Computed values

compound, system, method, remark, initial-state Ga 1s binding-energy shift (relative to its element's mean in the defect-free film) [eV], initial-state Ga 1s binding-energy shift (relative to the same atom without the defect) [eV]
"amorphous mixed oxide of indium, gallium and zinc in the atomic proportions 3:1:2", "Ga atom (bonded to 4 O; 3.08 Å from the defect) at interstitial H (charge +1; as a hydroxyl; nearest metals Zn at 2.5 Å, Ga at 2.5 Å, In at 2.6 Å, In at 2.8 Å and In at 2.9 Å)", r²SCAN, "not checked against measurements; a learned potential made the glass; without the cell's charged background, about 0.2 eV higher per unit of positive charge; with the core hole its sign may differ", 0.17, -0.14